Computed values

Formula  Space group  System  Method  Theoretical band gap [eV]  experiment
Ti2LaCsS6  P-6m2, hexagonal  at 1.5 GPa  LDA  0.0  -
WZrLi2O6  R3, rhombohedral  -0.5% biaxial strain in the (0001) plane  HSE06@PBE  5.1  -
ZnN2O6  Pa-3, cubic  -  PBEsol  3.4  -
B2 lithium auride  -  +2.4% shear strain between [001] and [110]  RPBE  0.0  -
hafnium titanate  Pc, monoclinic  -  r2SCAN0  5.5  HfTiO4 (orthorhombic, Pbcn): optical gap 3.42 eV (film, as deposited, indirect allowed transition, XPS Hf:Ti 0.48:0.52, optical absorption)
cubic BaZrO3  Pm-3m  at 6 GPa  HSE06@PBE  5.1  BaZrO3 (cubic perovskite, Pm-3m) at ambient pressure: band gap 5.3 eV
SnGe2Se3  Cm, monoclinic  -  HSEsol  0.4  -
ScRuLa2O6  Fm-3m, cubic  -  LDA  0.0  -
bismuth antimonate  Cmmm, orthorhombic  +1.6% uniaxial strain along [010]  PBEsol  0.9  -
W2O3Se3  Cmm2, orthorhombic  at 2 GPa  rev-vdW-DF2  0.0  -
Ga3PAs2  P3m1  -  HSE06  1.4  -
zinc pyroarsenate  C2/m, monoclinic  -  r2SCAN  2.5  -